DFT results

Within r2SCAN+rVV10//rev-vdW-DF2, CH$_3$CH$_2$I on the (111) surface of rhodium precovered with 3.0 PF$_3$ species per nm² (slab area 1.01 × 10⁻¹⁴ cm² per cell) (remark: the same calculation in rev-vdW-DF2 missed its lab check on clean surfaces; the slab's lower magnetic state isn't used) is found to have an adsorption energy, with more negative values meaning stronger binding of -1.65 eV and a change in adsorbate binding energy from the clean surface (positive = weakened, negative = strengthened) of -0.09 eV. the Cl adatom on N-precovered, Si-terminated Mo$_3$Si(110) (14.8 N/nm²) (slab area 1.35 × 10⁻¹⁴ cm² per cell) was studied in optB88-vdW//rev-vdW-DF2 (remark: the same calculation in rev-vdW-DF2 missed its lab check on clean surfaces; the surface itself rearranges; the layer rearranges into a lower form than its reference; the layer has a lower arrangement that the search missed; may include a further rebuilding of the surface), where its adsorption energy, with more negative values meaning stronger binding equals -4.03 eV.